As measured, MnPd (CuAuI type, P4/mmm) has an ordered moment of 4.4 μB (for Mn, 298 K, neutron diffraction). We ran DFT-LDA on L10 MnPd (remark: not the ground state) and found that its average Fermi velocity is 4.536 10⁵ m/s, its spin polarization P close to the Fermi level is -47.93 % and its highest spin moment of any atom is 3.714 μB.

We ran DFT (PBEsol) on AgCu in #123 (+1% uniaxial strain along [100]) (remark: doubtful) and found that its average Fermi velocity is 11.73 10⁵ m/s and its axial stress under uniaxial loading (tensile positive) is 0.938 GPa.

We ran r2SCAN meta-GGA on RuPtRhAl in #216 and found that its average Fermi velocity is 2.134 10⁵ m/s.

When NiAs-type ZrTe in P63/mmc is calculated with WC (remark: doubtful), the average Fermi velocity is 3.229 10⁵ m/s.

We ran DFT-LDA on CdSb₂ in #164 (remark: doubtful) and found that its average Fermi velocity is 7.828 10⁵ m/s.

When CdZr₂Mo in #123 is calculated with revTPSS (remark: doubtful), the average Fermi velocity is 3.601 10⁵ m/s.

When delta-NbN (at 1.5 GPa) is calculated with rSCAN, the average Fermi velocity is 9.038 10⁵ m/s.

When CaIn₂Sb in #123 (on the lattice of CaIn2Bi) is calculated with HSE06 hybrid DFT (remark: doubtful), the average Fermi velocity is 7.443 10⁵ m/s.

We ran DFT (PBEsol) on PuNi₃ in #221 and found that its average Fermi velocity is 0.931 10⁵ m/s, its G_Hill is 46.65 GPa, its VRH Young's modulus is 127.7 GPa, its single-crystal elastic constant C11 is 223.5 GPa, its single-crystal elastic constant C12 is 131.9 GPa and its single-crystal elastic constant C44 is 47.22 GPa.

We ran optPBE-vdW on PtNi in #59 (remark: doubtful) and found that its average Fermi velocity is 2.442 10⁵ m/s.

When ScCoC₂ in #38 is calculated with r2SCAN meta-GGA (remark: doubtful), the average Fermi velocity is 2.516 10⁵ m/s.

We ran DFT (PBEsol) on L12 Ni3Fe in Pm-3m (+4.5% biaxial strain in the (111) plane) (remark: doubtful) and found that its average Fermi velocity is 3.038 10⁵ m/s.

We ran PBEsol+SOC on NiAg₃ in #139 and found that its average Fermi velocity is 5.101 10⁵ m/s.

When alpha-Ta2C in P-3m1 is calculated with AM05 (remark: doubtful), the average Fermi velocity is 4.088 10⁵ m/s.

We ran DFT (PBEsol) on Ag2AuSn in P3m1 (remark: doubtful) and found that its average Fermi velocity is 11.02 10⁵ m/s.

When Sn3Ga in Pm-3m is calculated with r2SCAN meta-GGA (remark: doubtful), the average Fermi velocity is 9.574 10⁵ m/s.

We ran HSE06 hybrid DFT on HgSnSeTe in #38 (remark: doubtful) and found that its average Fermi velocity is 11.90 10⁵ m/s.

When RuGe in #194 (started as NiAs type) is calculated with vdW-DF3-opt2 (remark: doubtful), the average Fermi velocity is 1.953 10⁵ m/s.

When ordered Mg₀.₅Zn₀.₅In in #166 (on the lattice of AgZnIn2) is calculated with r2SCAN meta-GGA (remark: doubtful), the average Fermi velocity is 12.39 10⁵ m/s.

When Hf2Sn in I4/mmm (-1.5% biaxial strain in the (001) plane) is calculated with DFT-LDA, the average Fermi velocity is 3.329 10⁵ m/s.

When CoRh in P4/nmm is calculated with DFT (PBEsol), the average Fermi velocity is 3.065 10⁵ m/s, the spin polarization P close to the Fermi level is -8.03 %, the G_Hill is 138.6 GPa, the VRH Young's modulus is 351.3 GPa, the single-crystal elastic constant C11 is 466.4 GPa and the single-crystal elastic constant C12 is 120.0 GPa.

When BiTe in #225 is calculated with DFT (PBEsol), the average Fermi velocity is 11.98 10⁵ m/s, the single-crystal elastic constant C11 is 113.7 GPa, the single-crystal elastic constant C12 is 24.33 GPa and the single-crystal elastic constant C44 is -1.28 GPa.

We ran DFT (PBEsol) on B2 IrAl in #221 (-0.75% biaxial strain in the (111) plane) (remark: doubtful) and found that its average Fermi velocity is 4.112 10⁵ m/s.

When InCuSb in #216 is calculated with WC (remark: doubtful), the average Fermi velocity is 9.825 10⁵ m/s.